Relaxed structures from a DFT study of Ti at the Σ19 (331)[1-10] symmetric tilt grain boundary in fcc Al

They can include metastable forms and reference structures, such as a clean host or a free molecule. Learned potentials proposed many of the starting structures, and made any amorphous part.

A slab (Al149Ti), relaxed in r2SCAN with the first 25 atoms held:
150
Lattice="7.0616 -6.1562 0 7.0616 6.1562 0 0 0 39.69" pbc="T T F"
Al 4.233 -3.184 18.348
Al 7.058 -3.184 18.348
Al 9.883 -3.184 18.348
Al 5.646 2.972 18.348
Al 8.47 2.972 18.348
Al 1.409 0.672 19.01
Al 4.233 0.672 19.01
Al 7.058 0.672 19.01
Al 9.883 0.672 19.01
Al 12.707 0.672 19.01
Al 2.821 -1.57 20.294
Al 5.645 -1.57 20.294
Al 8.471 -1.57 20.294
Al 11.295 -1.57 20.294
Al 7.058 4.586 20.294
Al 1.409 0.655 21.597
Al 4.233 0.655 21.597
Al 7.058 0.655 21.597
Al 9.883 0.655 21.597
Al 12.707 0.655 21.597
Al 4.233 -3.189 22.247
Al 7.058 -3.189 22.247
Al 9.883 -3.189 22.247
Al 5.646 2.967 22.247
Al 8.47 2.967 22.247
Al 7.071 -4.549 6.394
Al 2.835 1.608 6.395
Al 5.659 1.611 6.398
Al 8.484 1.611 6.398
Al 11.307 1.608 6.396
Al 1.424 -0.608 7.265
Al 4.248 -0.608 7.265
Al 7.072 -0.606 7.268
Al 9.898 -0.606 7.268
Al 12.722 -0.608 7.264
Al 5.656 -2.833 8.082
Al 8.48 -2.833 8.082
Al 4.242 3.323 8.085
Al 7.068 3.324 8.086
Al 9.894 3.323 8.084
Al 7.068 -5.106 9.101
Al 2.83 1.049 9.101
Al 5.655 1.049 9.103
Al 11.305 1.05 9.102
Al 8.48 1.05 9.103
Al 1.417 -1.227 9.99
Al 4.243 -1.227 9.989
Al 7.067 -1.229 9.991
Al 9.891 -1.228 9.99
Al 5.654 4.929 9.99
Al 5.653 -3.49 10.876
Al 8.477 -3.49 10.876
Al 4.238 2.667 10.876
Al 7.064 2.667 10.876
Al 9.89 2.667 10.876
Al 7.064 -5.775 11.834
Al 2.827 0.381 11.833
Al 5.652 0.381 11.833
Al 8.477 0.38 11.834
Al 11.301 0.381 11.834
Al 5.645 4.264 12.75
Al 8.471 4.265 12.75
Al 4.234 -1.892 12.751
Al 7.058 -1.891 12.751
Al 9.883 -1.892 12.751
Al 5.646 -4.156 13.649
Al 8.471 -4.156 13.649
Al 4.234 2 13.649
Al 7.058 2 13.649
Al 9.883 2.001 13.65
Al 2.82 -0.277 14.583
Al 5.645 -0.278 14.583
Al 8.469 -0.279 14.583
Al 11.294 -0.278 14.582
Al 7.057 5.879 14.582
Al 4.229 -2.547 15.512
Al 7.053 -2.548 15.512
Al 9.878 -2.547 15.513
Al 5.641 3.609 15.512
Al 8.465 3.608 15.514
Al 5.642 -4.8 16.37
Al 8.468 -4.8 16.37
Al 4.23 1.357 16.37
Al 7.054 1.354 16.369
Al 9.878 1.357 16.37
Al 2.818 -0.966 17.334
Al 5.643 -0.966 17.334
Al 8.465 -0.966 17.334
Al 11.29 -0.966 17.333
Al 7.054 5.191 17.334
Al 2.827 -0.986 23.274
Al 5.653 -0.991 23.266
Al 8.473 -0.99 23.269
Al 11.302 -0.986 23.274
Al 7.064 5.17 23.27
Al 5.656 -4.828 24.237
Al 8.478 -4.828 24.236
Al 4.245 1.324 24.226
Al 7.065 1.333 24.226
Al 9.885 1.33 24.227
Al 4.247 -2.583 25.089
Al 7.071 -2.593 25.103
Al 9.89 -2.585 25.094
Al 5.66 3.574 25.096
Al 8.481 3.575 25.093
Al 2.844 -0.317 26.012
Al 5.668 -0.318 26.007
Al 8.477 -0.318 26.006
Al 11.299 -0.318 26.015
Al 7.075 5.835 26.013
Al 4.259 1.95 26.943
Al 9.893 1.952 26.946
Al 5.661 -4.212 26.968
Al 8.492 -4.212 26.969
Al 7.077 1.968 26.961
Al 4.267 -1.944 27.842
Al 9.888 -1.94 27.837
Al 7.079 -1.944 27.862
Al 5.662 4.236 27.854
Al 8.502 4.237 27.854
Al 7.081 -5.812 28.806
Al 2.864 0.33 28.789
Al 5.676 0.346 28.789
Al 8.486 0.346 28.788
Al 11.299 0.33 28.79
Al 5.684 -3.571 29.729
Al 8.483 -3.57 29.724
Al 4.246 2.594 29.687
Al 7.084 2.616 29.71
Al 9.924 2.593 29.69
Al 4.271 -1.283 30.578
Al 7.084 -1.266 30.581
Al 9.9 -1.28 30.577
Al 5.677 4.881 30.576
Al 8.495 4.884 30.579
Ti 7.085 -5.2 31.565
Al 2.827 0.983 31.605
Al 5.654 0.989 31.573
Al 8.512 0.993 31.572
Al 11.34 0.981 31.609
Al 8.469 -2.951 32.44
Al 4.285 3.225 32.417
Al 7.089 3.179 32.442
Al 9.893 3.224 32.421
Al 5.701 -2.959 32.451
Al 7.085 -0.666 33.249
Al 4.293 -0.758 33.304
Al 9.879 -0.757 33.3
Al 1.453 -0.736 33.263
Al 12.722 -0.736 33.259

A slab (Al149Ti), relaxed in r2SCAN with the first 25 atoms held:
150
Lattice="7.0616 -6.1562 0 7.0616 6.1562 0 0 0 39.69" pbc="T T F"
Al 4.233 -3.184 18.348
Al 7.058 -3.184 18.348
Al 9.883 -3.184 18.348
Al 5.646 2.972 18.348
Al 8.47 2.972 18.348
Al 1.409 0.672 19.01
Al 4.233 0.672 19.01
Al 7.058 0.672 19.01
Al 9.883 0.672 19.01
Al 12.707 0.672 19.01
Al 2.821 -1.57 20.294
Al 5.645 -1.57 20.294
Al 8.471 -1.57 20.294
Al 11.295 -1.57 20.294
Al 7.058 4.586 20.294
Al 1.409 0.655 21.597
Al 4.233 0.655 21.597
Al 7.058 0.655 21.597
Al 9.883 0.655 21.597
Al 12.707 0.655 21.597
Al 4.233 -3.189 22.247
Al 7.058 -3.189 22.247
Al 9.883 -3.189 22.247
Al 5.646 2.967 22.247
Al 8.47 2.967 22.247
Al 7.073 -4.554 6.394
Al 2.836 1.601 6.39
Al 5.66 1.604 6.389
Al 8.485 1.606 6.389
Al 11.309 1.605 6.392
Al 1.426 -0.613 7.264
Al 4.25 -0.612 7.265
Al 7.074 -0.611 7.264
Al 9.899 -0.61 7.264
Al 12.723 -0.612 7.264
Al 5.657 -2.837 8.08
Al 8.482 -2.837 8.08
Al 4.245 3.318 8.081
Al 7.07 3.318 8.08
Al 9.894 3.317 8.083
Al 7.07 -5.11 9.1
Al 2.832 1.046 9.098
Al 5.657 1.047 9.098
Al 8.482 1.047 9.098
Al 11.306 1.046 9.099
Al 1.42 -1.231 9.988
Al 4.244 -1.231 9.988
Al 7.069 -1.231 9.988
Al 9.893 -1.23 9.988
Al 5.656 4.925 9.989
Al 5.654 -3.491 10.874
Al 8.479 -3.491 10.874
Al 4.241 2.663 10.873
Al 7.066 2.663 10.873
Al 9.891 2.665 10.874
Al 7.066 -5.777 11.832
Al 2.829 0.38 11.832
Al 5.653 0.379 11.831
Al 8.478 0.379 11.831
Al 11.302 0.379 11.832
Al 4.235 -1.893 12.749
Al 5.647 4.262 12.75
Al 8.474 4.262 12.749
Al 7.06 -1.892 12.751
Al 9.885 -1.893 12.751
Al 5.647 -4.157 13.648
Al 8.474 -4.156 13.648
Al 4.235 1.999 13.649
Al 7.06 1.997 13.646
Al 9.885 1.999 13.648
Al 2.821 -0.279 14.582
Al 5.646 -0.278 14.583
Al 8.471 -0.278 14.584
Al 11.296 -0.28 14.583
Al 7.059 5.876 14.581
Al 4.23 -2.549 15.511
Al 7.054 -2.548 15.512
Al 9.88 -2.549 15.513
Al 5.642 3.607 15.511
Al 8.467 3.608 15.512
Al 5.643 -4.801 16.369
Al 8.466 -4.8 16.37
Al 4.231 1.355 16.37
Al 7.056 1.355 16.37
Al 9.882 1.356 16.369
Al 2.817 -0.966 17.334
Al 5.642 -0.966 17.332
Al 8.468 -0.966 17.332
Al 11.294 -0.967 17.334
Al 7.055 5.188 17.334
Al 2.819 -0.985 23.273
Al 5.652 -0.986 23.276
Al 8.472 -0.987 23.276
Al 11.301 -0.985 23.273
Al 7.062 5.174 23.274
Al 5.655 -4.824 24.232
Al 8.478 -4.824 24.231
Al 4.246 1.327 24.229
Al 7.067 1.323 24.232
Al 9.883 1.324 24.23
Al 4.233 -2.585 25.08
Al 7.067 -2.583 25.089
Al 9.902 -2.584 25.081
Al 5.66 3.575 25.089
Al 8.476 3.577 25.087
Al 2.821 -0.31 26.015
Al 5.651 -0.317 26.022
Al 8.491 -0.319 26.023
Al 11.322 -0.31 26.016
Al 7.074 5.862 26.025
Al 4.26 1.952 26.948
Al 7.074 1.971 26.949
Al 9.888 1.952 26.942
Al 5.655 -4.189 26.963
Al 8.5 -4.188 26.966
Al 4.234 -1.929 27.833
Al 9.917 -1.931 27.837
Al 5.672 4.245 27.846
Al 8.486 4.244 27.847
Al 7.074 -1.919 27.854
Al 7.083 -5.802 28.833
Al 11.317 0.348 28.811
Al 2.844 0.35 28.814
Al 5.671 0.354 28.785
Al 8.492 0.354 28.786
Al 5.691 -3.535 29.708
Al 8.482 -3.534 29.71
Al 4.255 2.618 29.694
Al 7.085 2.629 29.691
Al 9.917 2.619 29.694
Ti 7.084 -1.242 30.517
Al 4.295 -1.277 30.581
Al 9.876 -1.271 30.58
Al 5.67 4.876 30.595
Al 8.503 4.88 30.595
Al 7.082 -5.207 31.649
Al 2.831 0.97 31.632
Al 5.677 0.965 31.586
Al 8.489 0.965 31.591
Al 11.335 0.973 31.635
Al 5.705 -2.937 32.407
Al 8.474 -2.932 32.404
Al 4.25 3.214 32.413
Al 7.094 3.168 32.418
Al 9.936 3.211 32.418
Al 1.428 -0.806 33.319
Al 12.749 -0.799 33.317
Al 4.312 -0.748 33.324
Al 7.091 -0.732 33.315
Al 9.867 -0.738 33.32
